At the rSCAN level, Au$_{3}$VTe$_{4}$ [No. 111] (remark: doubtful: it includes the strain energy of another functional's geometry) shows a heat of formation of -0.10 eV/atom.
According to PBEsol, LiGeBiTe$_{3}$ [No. 156] has an average volume per atom of 27.7 Å³ per atom.